Calculated properties

## Zr2Zn2GaSn (P-6m2, no. 187)
PBEsol results
resistivity–mean free path product in the basal plane: 51.45 10⁻¹⁶ Ω m²
ρλ along the c-axis: 8.991 10⁻¹⁶ Ω m²
Poisson's ratio (Voigt–Reuss–Hill average): 0.260
speed of sound (longitudinal, polycrystalline): 5.139 km s⁻¹
S-wave velocity of the polycrystalline material: 2.926 km s⁻¹
ΘD (elastic): 369.9 K

## ZrRu2Si2 (I4/mmm, no. 139)
PBEsol results
resistivity–mean free path product in the basal plane: 15.46 10⁻¹⁶ Ω m²
ρλ along the c-axis: 9.989 10⁻¹⁶ Ω m²
Poisson's ratio (Voigt–Reuss–Hill average): 0.318
speed of sound (longitudinal, polycrystalline): 6.451 km s⁻¹
S-wave velocity of the polycrystalline material: 3.331 km s⁻¹
ΘD (elastic): 447.2 K

## K (Im-3m, no. 229), +1% biaxial strain in the (001) plane
optPBE-vdW results
resistivity–mean free path product in the basal plane: 21.88 10⁻¹⁶ Ω m²
ρλ along the c-axis: 21.91 10⁻¹⁶ Ω m²
strain-induced change in total energy: 0.164 meV atom⁻¹
mean in-plane stress (negative in compression): 0.034 GPa

## ScTi5 (P-62m)
PBEsol results
resistivity–mean free path product in the basal plane: 15.99 10⁻¹⁶ Ω m²
ρλ along the c-axis: 20.57 10⁻¹⁶ Ω m²
Poisson's ratio (Voigt–Reuss–Hill average): 0.298
speed of sound (longitudinal, polycrystalline): 6.154 km s⁻¹
S-wave velocity of the polycrystalline material: 3.302 km s⁻¹
ΘD (elastic): 421.8 K

## Ag2NiCu (P4/mmm)
r2SCAN results
resistivity–mean free path product in the basal plane: 8.262 10⁻¹⁶ Ω m²
ρλ along the c-axis: 10.12 10⁻¹⁶ Ω m²

## SrZrAu2 (P4/mmm, no. 123), on the lattice of SrZrPt2
PBEsol results
resistivity–mean free path product in the basal plane: 8.415 10⁻¹⁶ Ω m²
ρλ along the c-axis: 31.63 10⁻¹⁶ Ω m²

## MgTiRu2 (P4/mmm, no. 123), on the lattice of MgVRu2
PBEsol results
resistivity–mean free path product in the basal plane: 7.043 10⁻¹⁶ Ω m²
ρλ along the c-axis: 6.235 10⁻¹⁶ Ω m²

## Ga2C (P-3m1, no. 164), on the lattice of Al2C
PBEsol results
resistivity–mean free path product in the basal plane: 11.61 10⁻¹⁶ Ω m²
ρλ along the c-axis: 12.73 10⁻¹⁶ Ω m²

## Pt2Si (I4/mmm), -2% uniaxial strain along [001]
r2SCAN results
resistivity–mean free path product in the basal plane: 16.70 10⁻¹⁶ Ω m²
ρλ along the c-axis: 6.370 10⁻¹⁶ Ω m²
strain-induced change in total energy: 3.936 meV atom⁻¹
applied uniaxial stress (σ > 0 for tension): -3.752 GPa

## BaCu2Al (R-3m, no. 166)
PBEsol results
resistivity–mean free path product in the basal plane: 10.85 10⁻¹⁶ Ω m²
ρλ along the c-axis: 32.08 10⁻¹⁶ Ω m²

## VSe (P-6m2)
PBEsol results
resistivity–mean free path product in the basal plane: 12.63 10⁻¹⁶ Ω m²
ρλ along the c-axis: 7.734 10⁻¹⁶ Ω m²

## MgZr2Ti (P4/mmm)
PBEsol results
resistivity–mean free path product in the basal plane: 13.00 10⁻¹⁶ Ω m²
ρλ along the c-axis: 14.39 10⁻¹⁶ Ω m²
Poisson's ratio (Voigt–Reuss–Hill average): 0.296
speed of sound (longitudinal, polycrystalline): 5.015 km s⁻¹
S-wave velocity of the polycrystalline material: 2.701 km s⁻¹
ΘD (elastic): 325.9 K

## Ag (Fm-3m, no. 225), +1.6% uniaxial strain along [111]
v2-sregTM results
resistivity–mean free path product in the basal plane: 8.565 10⁻¹⁶ Ω m²
ρλ along the c-axis: 8.703 10⁻¹⁶ Ω m²

## MoVB4 (P6/mmm, no. 191)
PBEsol results
resistivity–mean free path product in the basal plane: 7.218 10⁻¹⁶ Ω m²
ρλ along the c-axis: 5.698 10⁻¹⁶ Ω m²
Poisson's ratio (Voigt–Reuss–Hill average): 0.230
speed of sound (longitudinal, polycrystalline): 9.511 km s⁻¹
S-wave velocity of the polycrystalline material: 5.630 km s⁻¹
ΘD (elastic): 923.0 K

## In2GaNSb2 (P3m1, no. 156)
PBEsol results
resistivity–mean free path product in the basal plane: 46.84 10⁻¹⁶ Ω m²
ρλ along the c-axis: 93.80 10⁻¹⁶ Ω m²
Poisson's ratio (Voigt–Reuss–Hill average): 0.331
hardness (Vickers, empirical estimate): 3.208 GPa
speed of sound (longitudinal, polycrystalline): 3.739 km s⁻¹
S-wave velocity of the polycrystalline material: 1.879 km s⁻¹

## SrMgZnSi2 (I-4m2)
PBEsol results
resistivity–mean free path product in the basal plane: 29.77 10⁻¹⁶ Ω m²
ρλ along the c-axis: 31.80 10⁻¹⁶ Ω m²
Poisson's ratio (Voigt–Reuss–Hill average): 0.229
speed of sound (longitudinal, polycrystalline): 5.499 km s⁻¹
S-wave velocity of the polycrystalline material: 3.262 km s⁻¹
ΘD (elastic): 395.0 K